DFT results

| Formula | Space group | Case | Theory | Remark | Result |
|---|---|---|---|---|---|
| sinoite (Si2ON2) | - | In substitutional on Si | DD-RSH-CAM | - | shortest In–O bond length, q = -1 1.95 Å; distance of the In atom from the lattice site, charge -1 0.19 Å; shortest In–N bond length, q = -3 2.11 Å; distance of the In atom from the lattice site, charge -3 0.68 Å |
| orthorhombic ordered Hf0.5Zr0.5O2 | Cmmm | In substitutional on Zr | HSE06 | - | shortest In–O bond length, q = +1 2.04 Å; distance of the In atom from the lattice site, charge +1 0.33 Å; shortest In–O bond length, q = 0 2.12 Å; distance of the In atom from the lattice site, charge 0 0.11 Å; shortest In–O bond length, q = -1 2.15 Å; distance of the In atom from the lattice site, charge -1 0.00 Å |
| monoclinic WO3 | P21/c | In substitutional on W | HSE06 | this charge state isn't settled | shortest In–O bond length, q = +1 2.03 Å; distance of the In atom from the lattice site, charge +1 0.40 Å; shortest In–O bond length, q = 0 2.01 Å; distance of the In atom from the lattice site, charge 0 0.48 Å; shortest In–O bond length, q = -3 2.06 Å; distance of the In atom from the lattice site, charge -3 0.10 Å |
| rhombohedral LiNbO3 | R3c | In substitutional on Nb | DD-RSH-CAM | - | shortest In–O bond length, q = -3 2.07 Å; distance of the In atom from the lattice site, charge -3 0.06 Å |
| cuprite Cu2O | - | In substitutional on Cu | HSE06 | - | shortest In–O bond length, q = +1 2.17 Å; distance of the In atom from the lattice site, charge +1 0.02 Å; shortest In–O bond length, q = 0 2.28 Å; distance of the In atom from the lattice site, charge 0 0.31 Å |
| beta-Ga2O3 | C2/m | In on Ga's site, on the 4i site with 6 O neighbours at a mean 2.00 Å | HSE06 | this charge state isn't settled | shortest In–O bond length, q = +1 2.07 Å; distance of the In atom from the lattice site, charge +1 0.07 Å; shortest In–O bond length, q = 0 2.07 Å; distance of the In atom from the lattice site, charge 0 0.04 Å |
| anatase (TiO2) | - | In substitutional on Ti | r2SCAN | this charge state isn't settled | shortest In–O bond length, q = +3 2.02 Å; distance of the In atom from the lattice site, charge +3 0.15 Å; shortest In–O bond length, q = +2 2.03 Å; distance of the In atom from the lattice site, charge +2 0.03 Å; shortest In–O bond length, q = 0 2.06 Å; distance of the In atom from the lattice site, charge 0 0.02 Å |
| monoclinic HfO2 | - | In substitutional on Hf | HSE06 | - | shortest In–O bond length, q = +2 2.06 Å; distance of the In atom from the lattice site, charge +2 0.28 Å; shortest In–O bond length, q = +1 2.06 Å; distance of the In atom from the lattice site, charge +1 0.14 Å; shortest In–O bond length, q = -1 2.09 Å; distance of the In atom from the lattice site, charge -1 0.05 Å |
| rhombohedral Pb2ZrTiO6 | R3m | In substitutional on Ti | HSE06 | this charge state isn't settled | shortest In–O bond length, q = 0 2.09 Å; distance of the In atom from the lattice site, charge 0 0.06 Å; shortest In–O bond length, q = -1 2.09 Å; distance of the In atom from the lattice site, charge -1 0.06 Å |